According to CCSD(T)//ωB97X-D3(BJ), gaseous Fe(C4H6)(CO) (name: (butadiene)(carbonyl)iron) (remark: not checked against measurements; spin-contaminated) has an EA_ad of 0.86 eV and an E(neutral) − E(anion) at the anion's equilibrium geometry of 1.66 eV.
According to ωB97M-V//ωB97X-D3(BJ), gaseous GeCpCl2 (name: dichloro(cyclopentadienyl)germanium) (remark: not checked against measurements) has an EA_ad of 3.50 eV.
According to ωB97M-V//ωB97X-D3(BJ), gaseous WCl3(OiPr)2 (name: trichlorodiisopropoxotungsten) (remark: not checked against measurements) has an EA_ad of 2.42 eV.
According to ωB97M-V//ωB97X-D3(BJ), gaseous S(NEt2)2 (name: bis(diethylamido)sulfur) (remark: not checked against measurements; the ion is at best metastable) has an adiabatic EA (anion relaxes to weakly associated fragments) of -0.35 eV and a vertical electron detachment energy of the weakly bound anionic fragment complex of 2.00 eV.
According to ωB97M-V//ωB97X-D3(BJ), gaseous Rh(NH3) (name: amminerhodium) (remark: not checked against measurements) has an adiabatic EA (anion relaxes to weakly associated fragments) of 0.18 eV and a vertical electron detachment energy of the weakly bound anionic fragment complex of 1.18 eV.
At the ωB97M-V//ωB97X-D3(BJ) level, gaseous Si(OMe)2(dmp) (name: (3-dimethylaminopropyl)dimethoxosilicon) (remark: not checked against measurements) shows an AEA (anion rearranges) of 1.17 eV.
According to ωB97M-V//ωB97X-D3(BJ), gaseous AuCl2 (name: gold dichloride) has an EA_ad of 4.55 eV.
At the ωB97M-V//ωB97X-D3(BJ) level, gaseous TiCl3(O2CH) (name: trichloro(formato)titanium) (remark: not checked against measurements; unsure, as CCSD(T) disagrees) shows an EA_ad of 3.07 eV and an E(neutral) − E(anion) at the anion's equilibrium geometry of 3.54 eV.